Q: What does r²SCAN+rVV10 give for the (123) surface plane of tetragonal CuIn2Se4 (space group I-4)?
A: The surface energy γ is 0.52 J/m^2.

Task: estimate the DFT (r2SCAN) result for the (11-20) surface of Ta2Be17 (space group R-3m).
Answer: surface energy γ 2.72 J/m^2

Task: estimate the DFT (r2SCAN) result for the (211) surface of Nb6PtCu (space group Pm-3).
Answer: surface energy γ 2.42 J/m^2

Q: What does r²SCAN+rVV10 give for the (010) surface plane of monoclinic Cu2SnSe2S (space group Cc)?
A: The surface energy γ is 0.49 J/m^2.

Q: What does DFT (r2SCAN) give for the (010) surface plane of monoclinic Gd3ScTa12O36 (space group Cm) (remark: may be polar)?
A: The surface energy γ is 1.75 J/m^2.

Q: What does DFT (r2SCAN) give for the (201) surface plane of orthorhombic ordered Zr0.75Ti0.25N (space group Cmmm)?
A: The surface energy γ is 1.51 J/m^2.

Task: estimate the DFT-PBEsol result for the (101) surface plane of orthorhombic Sc2Au (space group Pnma).
Answer: surface energy γ 1.53 J/m^2

Task: estimate the r²SCAN+rVV10 result for the (0001) surface plane of α-Na2MgPb.
Answer: surface energy γ 0.30 J/m^2

Q: What does DFT (r2SCAN) give for the (110) surface plane of monoclinic AgCuCdSiS4 (space group Pc) (remark: may be polar)?
A: The surface energy γ is 0.34 J/m^2.

Q: What does r²SCAN+rVV10 give for the (102) surface plane of tetragonal ordered Mg0.5Cd0.5Te (space group P-4m2)?
A: The surface energy γ is 0.57 J/m^2.

Task: estimate the r²SCAN+rVV10 result for the (120) surface plane of orthorhombic ZnHfN2 (space group Pna2_1).
Answer: surface energy γ 2.04 J/m^2

Q: What does r²SCAN+rVV10 give for the (102) surface plane of tetragonal AgCuCdSnSe4 (space group I-4)?
A: The surface energy γ is 0.52 J/m^2.